Computed values

Task: estimate the GGA-PBEsol result for Al₃AsSb₂ in I4̄m2 (remark: doubtful).
Answer: total (electronic + ionic) dielectric constant 13.2